Simulation summary

gallium zinc oxide (amorphous, 5 Ga per 1 Zn), defect-free | r2SCAN ΔSCF (remark: such values missed their lab check; a learned potential made the glass) | ΔΔE_B(O 1s − Zn 2p), atom-averaged, relative to crystalline ZnO, highest of 8 quenched samples: 0.13 eV | 1σ scatter of the shift in mean BE(O 1s) − mean BE(Zn 2p) over 8 quenched structures: 0.09 eV